PBEsol gives monoclinic Cd3SeTe2 (space group C2, no. 5) (remark: doubtful: the average over energy may be far from the value at the Fermi level itself, and can even change the other way) a density of electronic states g(E) within roughly 0.4 eV on either side of the Fermi level of 0.014 states/eV per atom.
PBE gives the (001) facet of monoclinic Mo5W2 (space group C2/m, no. 12) (5.2 Å thick layer) an E_vac − E_F of 3.74 eV.